At the r2SCAN+rVV10//rev-vdW-DF2 level, surface-bound CHCHCCH on (10-11)-oriented hexagonal MoSi2 with silicon termination (remark: the same calculation in rev-vdW-DF2 missed its lab check) shows an E_f (vs. CH4(g), H2(g)) of 4.24 eV. At the B2GP-PLYP-D3(BJ)//ωB97X-D3(BJ) level, the gas-phase dissociation Hf(MeCp)2(OMe) → Hf(MeCp)(OMe) + MeCp (remark: not checked against measurements) shows a D_0 of 4.56 eV. According to ωB97M-V//r2SCAN+rVV10, NH on the bare p(2×2)-reconstructed Ge(100) surface with buckled dimers (coverage 0.78 per nm², intact) (remark: the same calculation in r2SCAN+rVV10 missed its lab check; at best metastable, as a reacted form is lower in r2SCAN+rVV10) has an energy of adsorption, negative when adsorption is favorable of -3.83 eV. According to r2SCAN, the Σ13 (510)[001] symmetric tilt grain boundary in fcc Cu (remark: not checked against measurements) has a work of separation (W_sep) of 2.78 J m⁻². At the ωB97M-V/SMD//B3LYP-D4 level, the aqueous-phase oxidation of SiH2(OH)-Ge(SiH3)3 (a cluster representing SiGe) at the Si-Ge bond by the HO2⁻ ion (3 further explicit waters, etchant at 1 mol/L, multistep oxidation) (remark: this method missed its lab check) shows a G(reactant complex) − G(separated reactants) at 25 °C of -10.1 kJ mol⁻¹, a Gibbs free energy of the first transition state (Si-O bond formation) relative to the separated reactants at 25 °C of 21.0 kJ mol⁻¹, a G_rel of the intermediate (adduct, 25 °C, separated reactants as reference) of -12.8 kJ mol⁻¹, a relative free energy ΔG of transition state 2 (H transfer accompanying Ge–O formation and rupture of Si–Ge and O–O) at 25 °C with the separated reactants taken as zero of 7.3 kJ mol⁻¹ and a free energy of the product complex with respect to the isolated reactants at 25 °C of -440.5 kJ mol⁻¹. At the r2SCAN+rVV10 level, wurtzite AlN with Ca on 8.33% of the cation sites and Si on 8.33% of the cation sites ((0001) film at +2% biaxial strain, one quasi-random Al40Ca4Si4N48 cell, uniform polarization reversal through the layered hexagonal structure) (remark: this method missed its lab check; real films switch at far lower fields) shows an intrinsic coercive field for forward switching, from the steepest slope of the energy path of 32.4 MV/cm and a homogeneous-switching coercive field from the path's steepest slope, backward of 32.8 MV/cm. At the harmonic transition-state theory on r2SCAN+rVV10//rev-vdW-DF2 level, splitting of CCH2CH2CCCHCHC* into CCH2CH2C* and CCHCHC* on the (111) face of iridium with preadsorbed oxygen at 5.8 × 10¹⁴ cm⁻² (1.03 nm² cell) (remark: the same calculation in rev-vdW-DF2 missed its lab check on clean surfaces' barriers; the layer rearranges into a higher form than its reference, and a lower one may exist; the barrier may be too high, as the path starts above the reactants' lowest state) shows a log10 of the forward rate constant in s⁻¹ at 200 °C of -2.8, a log10 of the forward rate constant in s⁻¹ at 300 °C of 0.0 and a log10 of the forward rate constant in s⁻¹ at 400 °C of 2.1. At the r2SCAN+rVV10 level, a shorted MIM capacitor with a wurtzite Al0.67Sc0.33N(0001) dielectric and Pt(111) electrodes (8 cation planes thick, ordered alloy with zigzag chains of the rarer cation, fcc Pt strained to fit the film, abrupt single-domain model, with 1/3 N removed for each outermost cation at its top interface) (remark: not checked against measurements) shows a ferroelectric modulation of the two-interface mean electron barrier (P↑ minus P↓) of -0.95 eV, an areal energy difference ΔE/A (polarised up minus polarised down) of 0.58 J m⁻² and a bias VTE on the top electrode for degenerate ±P states (linear approximation) of -0.29 V.